Computed values

Bi2GeZr6 [P-62c, hexagonal] / HSE06 / theoretical E_gap: 0.00 eV
La4Ge2SSe [Imma], Imma order with 62% unlike pairs / HSE06 / theoretical E_gap: 0.00 eV
Hf3In2Ir2MgNi [Amm2, orthorhombic] / HSE12s / theoretical E_gap: 0.00 eV
NbRu2V3 [P4/mmm, tetragonal] / LDA / theoretical E_gap: 0.00 eV
Cr2GaNaO8 [C2/m, monoclinic], biaxial ε∥ = +2.4%, (100) plane / r²SCAN0 / theoretical E_gap: 4.51 eV
Hf3O18Y4Zr3 [Cm, monoclinic] / DD-r²SCANH / theoretical E_gap: 5.33 eV
Mg3La3NiPd2 [P-62m], +2% biaxial strain in the (10-10) plane / GGA-PBEsol / theoretical E_gap: 0.00 eV
Au2Co2TeO6 [C2/m] / HSE06 / theoretical E_gap: 1.19 eV
AsAu3S3Te [R3m, rhombohedral], cell parameters taken from Ag3AsS3Te / GGA-PBEsol / theoretical E_gap: 0.00 eV
Co2Ga3Ti3 [P-62m, hexagonal] / WC / theoretical E_gap: 0.00 eV
VTi2Si3C6 [P3m1], at 8 GPa / HSE06 / theoretical E_gap: 0.00 eV
Bi2CaHfO6 [R3, rhombohedral], at p = 8 GPa / RS-DDH / theoretical E_gap: 4.45 eV